Calculated properties

| formula | symmetry | case | theory | shortest interatomic distance d(Si–Si) at the highest stress for pairs that were neighbours before straining [Å] | length of the longest original Si–Si bond at the stress maximum [Å] | minimum Si–In distance at maximum stress among atoms that are neighbors in the unstrained crystal [Å] | largest separation of initially neighbouring silicon and indium atoms at the highest stress reached [Å] |
|---|---|---|---|---|---|---|---|
| Si | Fd-3m, #227 | ordered substitutional alloy with In occupying 1/16 of the Si sites, neutral Si15In cell of symmetry F-43m, in tension along [111], other stresses relaxed | r2SCAN | 2.35 | 2.89 | 2.64 | 2.69 |